With PET-MAD-S 1.6 (machine-learned potential), we obtain for ScCsBr2Cl in P4/mmm an isotropic shear modulus μ (Hill approximation) of 18.02 GPa, a VRH Young's modulus of 45.56 GPa and a Γ-point frequency of the computational cell's topmost phonon branch of 294.2 1/cm.

With DFT-PBE, we obtain for marcasite-type ruthenium diarsenide(100) in Pnnm (5.5 Å thick) a surface energy γ of 1.92 J/m².

Calculations on Sn_{Sb} (site 2 of 2) in beta-diantimony tritelluride (1 of 12 replaced) with PET-OMAD-S (machine-learned potential) (remark: doubtful) yield a substitutional energy of -0.31 eV.

With HSE06@PBE, we obtain for Na2K3Cl5 in Immm a calculated smallest direct gap of 6.392 eV.